- CH2CH2OH adsorbate on Ni(111): rev-vdW-DF2 shortest bond from adsorbate C to surface Ni 1.97 Å, shortest bond from adsorbate O to surface Ni 2.06 Å, longest C-H bond length within the adsorbate 1.11 Å, C-C bond length within the adsorbate 1.50 Å, C-O bond length within the adsorbate 1.47 Å, O-H bond length within the adsorbate 0.98 Å